Calculated properties

MgLa₄Zn (P4/mmm), neutral magnesium monovacancy, 24-atom supercell, elemental reference states; LDA (remark: doubtful: it includes the strain energy of another functional's geometry); defect formation energy 1.34 eV